Computed values

Task: estimate the r2SCAN meta-GGA result for a neutral Mg-on-Cl antisite (next to 2 Mg and 1 Mn) in a sheet of Mg₂MnCl₆ (periodic cell with 27 atoms) (remark: doubtful).
Answer: valence band maximum below the vacuum level 4.29 eV

Task: estimate the DFT (PBEsol) result for the (101̄1) surface of Pt₄Cu in R3̄m (7.1-Å-thick slab).
Answer: N(E) within ~0.2 eV of EF 1.518 states/eV per atom

Q: What does HISS give for the (101̄0) surface of Pt₂NiAl₄ in R3̄m (4.8-Å-thick slab)?
A: The computed VBM–CBM gap is 0.00 eV.

Task: estimate the PBEsol+DMFT result for YRuIn₅ in P4/mmm.
Answer: largest screened d-shell local moment in the paramagnetic phase 0.090 μB and highest instantaneous on-site magnetic moment of the d electrons 1.446 μB

Q: What does DFT (PBEsol) give for Mo substituting for Ir in IrAl₃ in P6₃/mmc (12.5% Mo-doped)?
A: The N(E) within ~0.4 eV of EF is 0.215 states/eV per atom.

Q: What does BEEF-vdW give for CaNi4O8 in R-3m?
A: The N(E) within ~0.4 eV of EF is 0.586 states/eV per atom, the degree of spin polarisation around EF is 34.22 % and the maximum spin magnetic moment on a single atom is 1.270 μB.

Q: What does HSE12 give for the (100) surface of Mg2Y2Cu in Ibam (12.7 Å film)?
A: The work function Φ is 2.81 eV.

Task: estimate the BLYP result for Cd4SeTe3 in Amm2 (remark: doubtful: it includes the strain energy of another functional's geometry).
Answer: formation energy -0.53 eV per atom

Task: estimate the PET-OMat-S (machine-learned potential) result for ordered Zn₀.₅Hg₀.₅Se₀.₂₅Te₀.₇₅ in Cm.
Answer: atomic volume 31.7 A^3/atom

Q: What does r2SCAN meta-GGA give for the (101̄1) surface of Ni₂AuSn₄ in R3̄m (10.9-Å-thick slab)?
A: The average distance from each atom to its closest neighbor is 2.609 Å, the vertical distance between the film's topmost and bottommost nuclei is 9.605 Å and the separation of the closest pair of atoms is 2.572 Å.

Task: estimate the HSE06 hybrid DFT result for Fr2NiCl6 in Fm-3m.
Answer: electron band mass 1.48 mₑ

Task: estimate the r²SCAN+SOC result for the (0001) surface of Ta₂W₃ in R3̄m (13.9-Å-thick slab).
Answer: work function Φ 4.01 eV